DFT results

Compound & System & Theory & Remark & Reaction energy without zero-point or thermal corrections [eV] & Gibbs reaction energy at 200 °C, all gases at 1 bar each [eV] & Gibbs reaction energy at 300 °C, all gases at 1 bar each [eV] & Gibbs reaction energy at 400 °C, all gases at 1 bar each [eV] \\
\hline
the reaction Rh(CH2CHCH2)(CO)2(g) + 1/2 H2(g) → Rh(s) + CH3CHCH2(g) + 2 CO(g) & - & optB88-vdW//rev-vdW-DF2 & this method missed its lab check, putting depositions too far uphill & 0.62 & -0.44 & -0.66 & -0.88 \\
reaction Mo(acac)3(g) + 9/2 HCHO(g) → Mo(s) + 9/2 C2H2(g) + 21/2 CO(g) + 21/2 H2(g) & acac: acetylacetonate & rev-vdW-DF2 & this method missed its lab check, putting depositions too far uphill & 23.09 & 6.60 & 3.76 & 0.91 \\
the reaction 45/13 Al3Ta(s) + Al(CH3CH(CH2)CH3)3(g) → 37/13 Al4C3(s) + 45/13 TaC(s) + 27/2 H2(g) & - & RPBE//rev-vdW-DF2 & this method missed its lab check, putting depositions too far uphill & 4.49 & -5.20 & -6.59 & -8.01 \\
the reaction Ru(dmbd)(CO)3(g) + 1/2 (CH3)3CNH2(g) → Ru(s) + 3/2 dmbd(g) + 3/2 CO2(g) + 1/2 HCN(g) & dmbd: 2,3-dimethylbutadiene & r2SCAN+rVV10//rev-vdW-DF2 & this method missed its lab check, putting depositions too far uphill & 0.94 & -0.43 & -0.70 & -0.96 \\